- Na3SbSe3 (space group P213): HSE calculated bandgap 2.7 eV